DFT results

Within r2SCAN+rVV10//rev-vdW-DF2, MoO₂Cl₂ adsorbed on Cl-precovered Mo(321) with 7.2 Cl atoms per nm² (1.11 nm² cell) (remark: a rough estimate, and no saddle) is found to have an energy barrier for the molecule to penetrate the adlayer, relative to the gas phase of 0.09 eV.
Within rev-vdW-DF2, Ru(EtCp)(dmpd) adsorbed on Ru(10-15) precovered with 5.9 NH per nm² (1.69 nm² cell, dmpd: 2,4-dimethylpentadienyl) (remark: the search may have missed a lower arrangement of the layer; a rough estimate, and no saddle; the path's top lies elsewhere) is found to have an energy barrier for the molecule to penetrate the adlayer, relative to the gas phase of 0.75 eV.